1. (021) twinning boundary of C54 TiSi2, cell setting with a < b < c: PBEsol + Landauer transport (remark: the same calculation in r2SCAN missed its lab check on pure metals' clean boundaries) area-specific resistance 2.26 fΩ m², 1 − T̄ (T̄ = mean electron transmission probability) 58.0 %, specific Landauer conductance (per unit area) 0.2570 ×10¹⁵ S/m²
2. single Cu adatom at an Ta-substituted close-packed step of Cu(100), with every second edge atom replaced by Ta: transition-state theory on r²SCAN+rVV10 with PBEsol's prefactor (remark: this method missed its lab check on barriers; the slab's magnetism may be an artefact; the added element's arrangement is assumed) Γ_hop per path on the terrace at 25 °C 15 s⁻¹, Γ_hop per path on the terrace at 100 °C 2800 s⁻¹, Γ_hop per path on the terrace at 250 °C 1.2e+06 s⁻¹, Γ_hop per path on the terrace at 400 °C 3.3e+07 s⁻¹
3. bare (100) face of TiN, bis(ethylcyclopentadienyl)ruthenium adsorbed on a full inhibitor layer of trichloro(propyl)silane (bound by Si(nPr)Cl3 → SiC3H7Cl2* + Cl*; 1.7 per nm²), less one molecule per cell,, A = 1.78 nm² per cell: optB88-vdW//r²SCAN+rVV10 (remark: not checked against measurements) molecular ΔE_ads (negative for binding) -1.78 eV
4. amorphous InGaZnO4 (cooled at 3 K/ps), O atom (neighbours Ga at 1.86 Å (which has 5 O), In at 2.10 Å (5 O), In at 2.10 Å (5 O); 2.57 Å from the defect) at an O vacancy (charge 0; the missing O was bonded to 3 In and 1 Zn; nearest metals In at 1.4 Å, In at 2.0 Å, In at 2.7 Å, Zn at 2.7 Å and Ga at 3.1 Å): LAK ΔSCF on r²SCAN geometries (remark: not checked against measurements; a learned potential made the glass; it may ionize in a larger cell) ΔEB(O 1s) with respect to the pristine-film O average -0.50 eV
5. molecular N2 trapped interstitially in an amorphous In/Ga/Zn oxide, In:Ga:Zn = 4:2:3, charge 0, as an N2 molecule, with N bonded to In at 2.48 Å, and N bonded to no metal: r2SCAN (remark: a learned potential made the glass) length of the N-N bond 1.095 Å, highest harmonic vibrational frequency of the defect atoms (host fixed) 2374 cm^-1, ⟨q_Bader⟩ of those N atoms -0.06 e
6. short-circuited metal-insulator-metal stack of hexagonal wurtzite Al0.67Sc0.33N(0001) with SrO-terminated SrNbO3(001) on both sides, 8 cation planes thick, ordered alloy with zigzag chains of the rarer cation, cubic perovskite SrNbO3 strained to fit the film, abrupt single-domain model: PBEsol on r²SCAN+rVV10 geometries (remark: the same calculation in HSE06 missed its lab check; an electrode reconstructed; carriers spilled into the film in r2SCAN+rVV10, so barriers and fields reflect a pinned band edge, not the interface) electron Schottky barrier height with polarization pointing away from the interface 1.13 eV, electron barrier height for polarization directed toward the interface -0.96 eV, Schottky barrier for holes ΦBp (P away from the contact) 0.80 eV, Φp (P pointing toward the interface) 2.88 eV
7. the gas-phase protolysis GaF3 + HCOOH → Ga(HCOO)F2 + HF: PBE0-D3(BJ)//ωB97X-D3(BJ) (remark: the same calculation in ωB97M-V missed its lab check on activation energies; the saddle lies below the separated products) enthalpy barrier at 298 K with respect to the free reactants on the singlet potential energy surface -61.2 kJ/mol
8. hydrogen-terminated 4H-SiC(0001) with one Si-H bond per top-layer Si atom, etch step (*C)3SiH + H2O(g) → (*C)2SiH(OH) + *CH (H2O breaking the Si-C back bond), simulation cell of 0.98 nm²: HSE06-D3(BJ)//r²SCAN+rVV10 (remark: r2SCAN+rVV10 missed its lab check on barriers; on the hexagonally stacked one of this polytype's two terraces) ΔE‡ relative to the adsorbed reactants 2.34 eV, transition-state energy relative to the separated reactants 2.23 eV, energy barrier for the reverse reaction 1.27 eV, overall activation energy (maximum energy increase from any state to any subsequent state) 2.34 eV
9. uncovered (110) face of tungsten, C atom (in CH3; bonded to 3 H, and to 3 W of the surface; one of 2 alike) of reacted AlMe3 (split into CH3Al (on W) and 2 × CH3 (on W)), adsorbed at a surface density of 0.88 × 10¹⁴ per cm²: r²SCAN ΔSCF on r²SCAN+rVV10 geometries (remark: its lab check passed, but had no case like this; other products may be lower) C 1s BE (vs. EF, one-point calibration to experiment) 284.35 eV
10. monoclinic HfO2 (#14), Ti at an interstitial site (Ti_i), total spin moment of 0 μB in the +4 charge state and 1 μB in the +3 charge state: DD-r²SCAN (remark: such values missed their lab check) E(q = +4, Req of q = +3) − E(q = +4, Req of q = +4) 1.46 eV, Huang–Rhys factor on the q = +4 potential energy surface, starting from the q = +3 structure 40, accepting-mode phonon energy ħΩ for charge state +4, along the +4/+3 configuration coordinate 32 meV, E(q = +3, Req of q = +4) − E(q = +3, Req of q = +3) 1.36 eV, Huang–Rhys factor on the q = +3 potential energy surface, starting from the q = +4 structure 49, accepting-mode phonon energy ħΩ for charge state +3, along the +4/+3 configuration coordinate 23 meV
11. amorphous SiO2 with 4.1 OH/nm², reaction O-H* + MoCl5 → O-MoCl4* + HCl at a full inhibitor layer of (dimethylamino)trimethylsilane (bound by SiMe3(NMe2) + H* → SiC3H9* + C2H7N; 2.8 per nm²), less one molecule per cell,, surface cell area 1.45 nm², p = 10 Pa: transition-state theory on r²SCAN+rVV10 (remark: not checked against measurements; one patch of a glass that a learned potential made; the slab has a lower form; with estimated vibrations) log10(r_net / s⁻¹) per site at 250 °C, competing reactions neglected -2.1, log10(r_net / s⁻¹) per site at 400 °C, competing reactions neglected -1.8, log10(r_net / s⁻¹) per site at 550 °C, competing reactions neglected -1.5
12. BHF* dissociation to BH* + F* at the (110) surface of molybdenum: optB88-vdW//rev-vdW-DF2 (remark: not checked against measurements) surface reaction energy ΔE, each adsorbate in its own cell 0.09 eV
13. an isolated pair of neutral B and Ta atoms, lowest electronic state found, spin-unrestricted: scalar-relativistic PBE0 (remark: unlike r2SCAN's) net number of unpaired electrons at 1.4 Å 0.00
14. one Mn atom adsorbed on free-standing monolayer h-BN with a six-atom (one-ring) hole whose 6 rim atoms are each capped by one H, at its final position after adsorption: r²SCAN+rVV10 atoms-in-molecules (AIM) charge on Mn 0.07 e, site-projected moment of Mn (Hirshfeld scheme) 5.03 Bohr magnetons, total magnetization 5 Bohr magnetons, minimum Mn–H distance 3.44 Å, minimum Mn–N distance 4.03 Å, minimum Mn–B distance 4.06 Å
15. polar orthorhombic HfO2 containing Si on 6.25% of cation sites and uncompensated V_O on 3.12% of O sites, fully relaxed, one Hf30Si2O62 SQS, uniform switching through the tetragonal P4_2/nmc structure: HSE06 on r²SCAN+rVV10 geometries (remark: the tetragonal structure is distorted) computed VBM–CBM gap (at the transition state) 2.6 eV
16. gaseous Sb(OEt)3⁺, doublet, rearranged, cation of: triethoxoantimony: ωB97X-D3(BJ) ZPE correction 5.711 eV
17. gas-phase reaction Ir(acac)(C4H6) → Ir(C4H6) + acac, C4H6: butadiene, acac: acetylacetonato: CCSD(T)//PBE0-D3(BJ) (remark: not checked against measurements) BDE at 298 K 501.2 kJ/mol
18. adsorbed Cl atom on the Si-terminated PtSi(011) surface (axes b < a < c): r²SCAN+rVV10//rev-vdW-DF2 (remark: the same calculation in rev-vdW-DF2 missed its lab check on binding energies) Gibbs adsorption energy within the harmonic approximation at 200 °C and 10 Pa -3.02 eV, Gibbs adsorption energy within the harmonic approximation at 300 °C and 10 Pa -2.81 eV, Gibbs adsorption energy within the harmonic approximation at 400 °C and 10 Pa -2.61 eV
19. pair of neutral Zn and Pd atoms in vacuum, positive sign corresponds to δ+ on Pd, lowest electronic state obtained: scalar-relativistic r²SCAN dipole moment function μ(R) at R = 0.7 Å -0.10 D, dipole moment function μ(R) at R = 0.8 Å -0.06 D, dipole moment function μ(R) at R = 0.9 Å -0.24 D, dipole moment function μ(R) at R = 1 Å -0.41 D, dipole moment function μ(R) at R = 1.1 Å -0.25 D, dipole moment function μ(R) at R = 1.2 Å 0.34 D
20. ZrNi4Zn (#216), r2SCAN lattice parameters and atomic positions: PBEsol + Boltzmann transport with a constant mean free path (remark: not checked against measurements) orbital magnetoresistance with the field perpendicular to the current (three-axis average, field × mean free path = 100 T nm) 2.1 %, orbital magnetoresistance with the field perpendicular to the current (three-axis average, field × mean free path = 1000 T nm) 75 %, orbital contribution to the longitudinal magnetoresistance at Bλ = 100 T nm, averaged over x, y and z 1.1 %, orbital contribution to the longitudinal magnetoresistance at Bλ = 1000 T nm, averaged over x, y and z 23 %
21. monoclinic ZrO2, Si replacing Zr (Si_Zr), net magnetization 1 μB (q = +1), 0 μB (q = 0), metastable geometry for q = 0: HSE06 (remark: it has rearranged away from the named sites; the host also self-traps holes; from an extrapolated curve; such barriers missed their lab check, and real ones can be far lower) Eb,p (classical, CC diagram, q = 0 before capture) 0.02 eV, nonradiative hole capture barrier in the Marcus approximation, charge state 0 before capture 0.03 eV
22. rutile-phase TiO2, (111) film strained to take up 50% of its lattice mismatch with IrO2, single-domain C2/m phase, ideal rutile frame with a ≤ b, at 0 K and constant strain: r²SCAN+rVV10 with PBEsol's Born charges and ε∞ (remark: this method missed its lab check; its symmetry isn't settled; undoped rutile TiO2 comes out much too soft) mean static relative permittivity 254, static out-of-plane permittivity 264, a-axis static dielectric constant 182, static dielectric constant along b 182, zero-frequency relative permittivity for E ∥ c 396
23. amorphous Si3N4 surface with 4.3 NH2 nm⁻² and 4.3 NH nm⁻², reaction N-H* + Ru(PhEt)(Et-chd) → N-Ru(Et-chd)(PhEt·H)* (Ru(PhEt)(Et-chd) = (1-ethyl-1,4-cyclohexadiene)(ethylbenzene)ruthenium) at a full inhibitor layer of butanal (bound by butanal → C4H8O*; 0.9 per nm²), A = 1.16 nm² per cell: r²SCAN+rVV10 (remark: an unconfirmed saddle; one patch of a glass that a learned potential made; the slab has a lower form) dTS(H–C), reacting atoms 1.31 Å, dTS(Ru–N), reacting atoms 2.25 Å, dTS(N–H), reacting atoms 1.47 Å, dTS(Ru–C), reacting atoms 3.00 Å
24. monoclinic (P21/c) ZrO2 with Ga on 6.25% of the cation sites and compensating vacancies on 1.56% of the O sites, stress-free, one quasi-random Zr30Ga2O63 cell: r2SCAN (remark: not checked against measurements) shortest lattice parameter of the pseudocubic cell 5.156 Å, intermediate-length cell edge in the pseudocubic setting 5.186 Å, longest cell edge in the pseudocubic setting 5.343 Å